DFT results

| Formula | Symmetry | System | Theory | Remark | Result |
|---|---|---|---|---|---|
| Mn23C6 | Fm-3m | substitutional tin impurity at the manganese site (Sn(Mn)) (3-fold site), 1 in every 23 substituted | DFT (PBEsol) | doubtful | density of states within about 0.4 eV of the Fermi level 1.021 states/eV per atom; spin polarisation near the Fermi level 3.06 %; net spin moment of the cell 9.038 μB; largest spin moment on one atom 2.300 μB |
| Zr3AgZn2 | P4/mmm | substitutional hafnium impurity at the zirconium site (Hf(Zr)) (13-fold site), 1 in every 12 substituted | HSE06 hybrid DFT | doubtful: it relaxed to a cell whose proportions differ from the given one's by over 8% | density of states within about 0.4 eV of the Fermi level 0.525 states/eV per atom |
| ZrV4W | F-43m | - | r2SCAN meta-GGA | - | density of states within about 0.4 eV of the Fermi level 1.301 states/eV per atom |
| Pt3Al | Pm-3m | Ga substituting for Al, 1 in 8 | r2SCAN meta-GGA | - | density of states within about 0.4 eV of the Fermi level 0.583 states/eV per atom |
| Ge5Si5C2 | P1 | neutral vacant germanium site (Va(Ge)) (site 1 of 5), 48-site supercell | DFT (PBEsol) | - | density of states within about 0.4 eV of the Fermi level 0.184 states/eV per atom |
| Zr2PdCu3In2 | P-4m2 | neutral zirconium-on-indium antisite (Zr(In)), 32-site supercell | N12 | - | density of states within about 0.4 eV of the Fermi level 0.425 states/eV per atom |
| Y8SnSb3Te4 | R-3m | - | r2SCAN meta-GGA | - | density of states within about 0.4 eV of the Fermi level 0.333 states/eV per atom |
| Heusler NbRu2Al | - | substitutional gallium impurity at the ruthenium site (Ga(Ru)), 1 in every 16 substituted | vdW-DF-cx | - | density of states within about 0.4 eV of the Fermi level 0.365 states/eV per atom |
| Zr3NiCu2Al3 | P31m | - | r2SCAN meta-GGA | - | density of states within about 0.4 eV of the Fermi level 0.520 states/eV per atom |
| La2Ir3NiP4 | P-4m2 | neutral vacant phosphorus site (Va(P)) (site 1 of 3), 40-site supercell | DFT (PBEsol) | - | density of states within about 0.4 eV of the Fermi level 0.588 states/eV per atom |
| HfTi5C3N3 | P4mm | neutral N vacancy (site 2 of 3), 48-atom cell | optB88-vdW | - | density of states within about 0.4 eV of the Fermi level 0.322 states/eV per atom |
| Co4In3Sn4Pb | Amm2 | - | vdW-DF-cx | - | density of states within about 0.4 eV of the Fermi level 0.791 states/eV per atom |
| Cu15In4 | P4/mmm | substitutional platinum impurity at the copper site (Pt(Cu)) (site 2 of 6), doped with 6.67% platinum | DFT (PBEsol) | - | density of states within about 0.4 eV of the Fermi level 0.301 states/eV per atom |
| FeRuPd2Ni4B4 | Amm2 | - | DFT-LDA | - | density of states within about 0.4 eV of the Fermi level 0.770 states/eV per atom; spin polarisation near the Fermi level -12.73 %; largest spin moment on one atom 2.154 μB |
| Sc8Te3Se | Amm2 | - | DFT (PBEsol) | - | density of states within about 0.4 eV of the Fermi level 0.886 states/eV per atom; energy of mixing from Sc2Te and Sc2Se in the I4/mmm structure 14.39 meV/atom |
| CoAg2Cu | Cm | substitutional zinc impurity at the copper site (Zn(Cu)), 1 in every 9 substituted | r2SCAN meta-GGA | - | density of states within about 0.4 eV of the Fermi level 0.432 states/eV per atom; spin polarisation near the Fermi level -33.87 %; net spin moment of the cell 17.05 μB; largest spin moment on one atom 2.038 μB |